1. BaSrMg4Bi4 (P-3m1), +1.2% uniaxial strain along [1-100]: DFT (PBE) calculated smallest direct gap 0.352 eV
2. rutile MgF2 (P4_2/mnm): PBE+D3(BJ) (remark: doubtful) mean distance to the nearest neighbour 1.997 Å, mean distance from the Mg site to its 2 nearest neighbours 1.997 Å
3. NbTiMo2Si8 (Pm): r2SCAN+rVV10 density of states within about 0.4 eV of the Fermi level 0.465 states/eV per atom
4. Ga4NSb3 (Amm2): DFT (PBE) density 5.496 g/cm³, mean distance to the nearest neighbour 2.337 Å, lattice constant a 4.123 Å, lattice constant b 8.329 Å, lattice constant c 11.58 Å, mean distance from the N site to its 4 nearest neighbours 2.161 Å
5. beta-Si3N4 (P63/m), at 20 GPa: r2SCAN meta-GGA calculated band gap 5.3 eV; vs measured: Si3N4 (amorphous) at ambient pressure: band gap = 5.0 eV (approximate value)
6. BaSr2Ti3O9 (P4/mmm), +0.8% biaxial strain in the (001) plane: DFT (PBEsol) volume 12 Å³ per atom
7. NaYBi6 (P4/mmm): DFT (PBEsol) lattice constant a 4.818 Å, lattice constant c 9.987 Å, density 9.782 g/cm³, mean distance to the nearest neighbour 3.407 Å, shortest distance from Na to its first shell of neighbours 3.407 Å, longest distance from Na to its first shell of neighbours 3.482 Å
8. Ta2RuNiSi2 (R-3m), on the lattice of Hf2RuNiSi2: DFT-LDA mean distance to the nearest neighbour 2.485 Å, mean distance from the Ta site to its 7 nearest neighbours 2.671 Å